DFT results

Formula, Symmetry, Theory, d_min(F–first shell) [Å], Longest F bond length in the first coordination shell [Å]
Co3ZnF8, "P2/m, No. 10", DFT (PBE), 2.024, 2.087